* Fe5Al2Si [I4/mmm]: Meep, on r²SCAN ER of the wire-grid polarizer (WGP) at 365 nm 26.1 dB, wire-grid polarizer transmittance at 365 nm 66 %
* Ba(N3)2 [P21/m], (001) surface: DFT-r2SCAN ionisation energy 6.13 eV
* Ti5Mo3 [R-3m]: r²SCAN, for the best-conducting or the mean polarisation (remark: above a zero of ε1 at 1.76 eV that is too damped to count) lowest plasmon energy (best-conducting or mean polarization) 10.03 eV
* Ba2Ag2ThSe5 [C2/m, No. 12]: r²SCAN+rVV10 net magnetic moment μ 0.00 μB/atom
* Tl2Se5 [C2/m]: HSEsol formation energy per atom -0.16 eV/atom
* ordered Mg0.6Hg0.4Se [Imm2, No. 44]: DFT-r2SCAN net magnetic moment μ 0.00 μB/atom
* CeTh3O8 [R-3m, No. 166]: DFT-r2SCAN phonon thermal conductivity κph in the direction where it is highest, from the Boltzmann equation with r2SCAN at 300 K 10.45 W/m·K
* Sc3OsC4 [Immm, No. 71]: DFT-r2SCAN net magnetic moment μ 0.00 μB/atom